Simulation summary

compound  space group  case  theory  remark  result
AsNbSe₄  Cmmm, no. 65  -  RPBE  -  total density of states (TDOS) at E_F 0.261 states/eV per atom
Pt  Fm-3m  -  MS2  -  total density of states (TDOS) at E_F 1.915 states/eV per atom; average Fermi velocity 4.184 10⁵ m/s
TiGe  P4/nmm, no. 129  -  DFT-PBEsol  -  total density of states (TDOS) at E_F 0.620 states/eV per atom; average Fermi velocity 4.477 10⁵ m/s
HfCl  R3̄m, no. 166  -  DFT (LDA)  -  total density of states (TDOS) at E_F 0.242 states/eV per atom; average Fermi velocity 2.618 10⁵ m/s
WCrO₆  P4/mmm, no. 123  -  SCAN  -  total density of states (TDOS) at E_F 0.365 states/eV per atom; largest on-site spin moment 1.124 μB
PdNiSi₂  Pmn2₁, no. 31  -  LAK  -  total density of states (TDOS) at E_F 0.282 states/eV per atom
ZrCo₂  Fd3̄m, no. 227  same cell size and shape as TiCo₂  DFT (LDA)  -  total density of states (TDOS) at E_F 1.070 states/eV per atom
CuAgInGaO₄  P3m1, no. 156  -  PBE+rVV10L  -  total density of states (TDOS) at E_F 0.052 states/eV per atom
Mo₂IrCu  Pmm2, no. 25  pressurized to 6 GPa  DFT (LDA)  -  total density of states (TDOS) at E_F 0.653 states/eV per atom; average Fermi velocity 4.172 10⁵ m/s
La2NiZnSe6  R-3  -  LAK  -  total density of states (TDOS) at E_F 0.464 states/eV per atom
InBP₂  R3m, no. 160  pressurized to 1.5 GPa  DFT-PBE  -  total density of states (TDOS) at E_F 0.097 states/eV per atom
Ca₂TiMnO₆  P4/mmm, no. 123  -  DFT-PBEsol  not the ground state  total density of states (TDOS) at E_F 0.073 states/eV per atom; spin polarization P close to the Fermi level 99.88 %; largest on-site spin moment 2.252 μB
Al2NAs  P3m1  on the lattice of Al2NP  DFT (LDA)  -  total density of states (TDOS) at E_F 0.110 states/eV per atom
Ir₂TlPb₂  P3̄m1, no. 164  +2.4% axial strain in the [0001] direction  DFT-PBE  -  total density of states (TDOS) at E_F 0.359 states/eV per atom
ordered W₀.₅Mo₀.₅O₂  Cmmm, no. 65  -1.5% axial strain in the [010] direction  DFT-PBE  -  total density of states (TDOS) at E_F 0.315 states/eV per atom; elastic strain energy 4.878 meV per atom; axial stress under uniaxial loading (tensile positive) -9.232 GPa
AgIn₂N  P4/mmm, no. 123  same cell size and shape as AgLi₂N  DFT-PBE  -  total density of states (TDOS) at E_F 0.415 states/eV per atom; average Fermi velocity 6.064 10⁵ m/s